{"formula": "pyrochlore Ca₂Nb₂O₇", "case": "Ba_Nb, 1 in 8", "xc": "r²SCAN", "net spin magnetization integrated over the cell [Bohr magnetons]": 3, "maximum atom-resolved spin moment [Bohr magnetons]": 0.528}
{"formula": "LaSc₃Co₄Ge₂Si₂", "sg": "I4mm", "xc": "r2SCAN+rVV10", "ΔHf [eV atom⁻¹]": -0.6}
{"formula": "Co₃CuS₈", "sg": "R3̄", "xc": "r²SCAN", "density of states N(E) averaged over approximately EF ± 0.4 eV [states/eV per atom]": 0.562}
{"formula": "Al₂BP₂As", "sg": "I4̄m2", "case": "(100) surface, 3.6 Å film", "xc": "r²SCAN", "surface energy σ [J/m2]": 0.6}
{"formula": "WPt2Ni2", "sg": "C2/m", "case": "(110) surface, 9.5 Å film", "xc": "BEEF-vdW", "WF [eV]": 5.2}
{"formula": "Ca₂SnO₄", "sg": "Pbam", "case": "Ge_Sn, 1 in 8", "xc": "r²SCAN", "calculated width of the largest electronic gap close to EF [eV]": 3.470, "calculated energy gap between occupied and unoccupied states [eV]": 3.470, "experimental value": "undoped Ca2SnO4 (Pbam): band gap 5.05 eV"}
{"formula": "V2MoB6", "sg": "P6/mmm", "case": "Ti substituting for V, 1 in 6", "xc": "HSE", "remark": "doubtful: it includes the strain energy of another functional's geometry", "substitution energy E_sub [eV]": -1.1}
{"formula": "Co₂B", "sg": "I4/mcm", "case": "Mg_Co, 1 in 16", "xc": "GGA-PBEsol", "lattice constant a [Å]": 4.946, "c [Å]": 4.198, "average nearest-neighbor distance at the 15-coordinate dopant site [Å]": 2.493, "lattice volume change on a per-atom basis [%]": 2.104}
{"formula": "MgCd₂Se₃", "sg": "Imm2", "case": "(010) surface, 12.8 Å film", "xc": "r²SCAN", "E_vac − E_VBM [eV]": 6.3}
{"formula": "SrPd2GeP", "sg": "I4mm", "case": "neutral P-on-Pd antisite, 25-atom cell", "xc": "r²SCAN", "density of states N(E) averaged over approximately EF ± 0.4 eV [states/eV per atom]": 0.383}
{"formula": "TaSiC₂", "sg": "P4̄m2", "case": "V_Si⁰, 32-atom cell", "xc": "rev-vdW-DF2", "density of states N(E) averaged over approximately EF ± 0.4 eV [states/eV per atom]": 0.327}
{"formula": "BaPtAs₂O₈", "sg": "C2/m", "xc": "optB88-vdW", "calculated width of the largest electronic gap close to EF [eV]": 1.547, "calculated energy gap between occupied and unoccupied states [eV]": 1.547}
{"formula": "LaNiO3", "sg": "R-3c", "case": "Al substituting for Ni, 1 in 8", "xc": "r²SCAN", "remark": "doubtful: the cells may be in different spin or electronic states, so their differences needn't come from the stated change", "lattice constant a [Å]": 5.449, "c [Å]": 13.10, "average nearest-neighbor distance at the 6-coordinate dopant site [Å]": 1.905, "lattice volume change on a per-atom basis [%]": 0.946}
{"formula": "ZnCu3Sn3SiP8", "sg": "C2", "xc": "r²SCAN", "ΔHf [eV atom⁻¹]": -0.1}
{"formula": "ordered AlP₀.₁₂₅As₀.₈₇₅", "sg": "R3", "case": "As_Al⁰ (site 4 of 4), 64-atom cell, from the pure elements", "xc": "MACE-MPA-0 (machine-learned potential)", "E_f [eV]": 1.2}
{"formula": "MgPtSn", "sg": "P6̄2m", "case": "(101̄0) surface, 17.2 Å film", "xc": "HSE", "remark": "doubtful", "density of states N(E) averaged over approximately EF ± 0.2 eV [states/eV per atom]": 0.276}
{"formula": "Ce₄TeSe₃Cl₄", "sg": "I4mm", "xc": "SevenNet-l3i5 (machine-learned potential)", "ΔHf [eV atom⁻¹]": -1.9}
{"formula": "GdV2O4", "sg": "I41/amd", "xc": "HSE", "remark": "not the ground state", "density of states N(E) averaged over approximately EF ± 0.4 eV [states/eV per atom]": 0.135, "spin polarization near the Fermi level [%]": 100, "maximum atom-resolved spin moment [Bohr magnetons]": 6.929}
{"formula": "CaSnO₃", "sg": "R3̄", "case": "Nb_Sn, 1 in 8", "xc": "r²SCAN", "net spin magnetization integrated over the cell [Bohr magnetons]": 1, "maximum atom-resolved spin moment [Bohr magnetons]": 0.484}
{"formula": "Hf₅Zn₂Al", "sg": "Fmmm", "xc": "LDA", "density of states N(E) averaged over approximately EF ± 0.4 eV [states/eV per atom]": 0.810}
{"formula": "PdNiSn₂", "sg": "P3̄m1", "case": "(101̄0) surface, 6.9 Å film", "xc": "AM05", "WF [eV]": 4.0}
{"formula": "Ti2GaN", "sg": "P63/mmc", "case": "Hf substituting for Ti, 1 in 16", "xc": "PET-OMat-S (machine-learned potential)", "substitution energy E_sub [eV]": 0.3}
{"formula": "Ga4Al3Sb7", "sg": "P1", "case": "neutral Al-on-Ga antisite (site 2 of 2), 28-atom cell, from the pure elements", "xc": "GGA-PBEsol", "E_f [eV]": 0.0}
{"formula": "Ir₆SnGe₂B₆", "sg": "Fmmm", "xc": "r²SCAN", "mean interatomic distance between tin and its 8 nearest neighbouring atoms [Å]": 2.764}
{"formula": "Fe3Co2Ni", "sg": "P3m1", "xc": "PET-OMat-S (machine-learned potential)", "remark": "not the ground state", "second-order elastic constant C44 [GPa]": 60.37, "Poisson's ratio from the Hill-averaged bulk and shear moduli": 0.282, "longitudinal sound velocity vl (polycrystalline) [km/s]": 5.067, "shear sound speed (polycrystalline) [km/s]": 2.792, "θD from the mean sound velocity [K]": 417.5}
{"formula": "Ag₂In₃", "sg": "P4/mbm", "case": "(100) surface, 7.5 Å film", "xc": "r²SCAN", "WF [eV]": 4.3}
{"formula": "La2Pt4GaAl3", "sg": "P-4m2", "xc": "HSE", "density of states N(E) averaged over approximately EF ± 0.4 eV [states/eV per atom]": 0.579}
{"formula": "Mn₆CN₂", "sg": "P3̄1m", "case": "(112̄0) surface, 9.4 Å film", "xc": "GGA-PBEsol", "WF [eV]": 3.9}
{"formula": "In₈P₅As₂Sb", "sg": "Amm2", "case": "V_P⁰ (site 1 of 2), 32-atom cell, from the pure elements", "xc": "PET-OMat-S (machine-learned potential)", "E_f [eV]": 2.2}
{"formula": "HfAuIn", "sg": "I4/mmm", "case": "(110) surface, 4.8 Å film", "xc": "HSE", "calculated VBM–CBM gap [eV]": 0.0}
{"formula": "Na5AuBr3Cl", "sg": "Cm", "xc": "SOGGA", "remark": "doubtful", "electron effective mass [m₀]": 0.63}
{"formula": "NbVRh₂In", "sg": "I4mm", "xc": "GGA-PBEsol", "remark": "doubtful: the average over energy may be far from the value at the Fermi level itself, and can even change the other way", "density of states N(E) averaged over approximately EF ± 0.4 eV [states/eV per atom]": 0.821}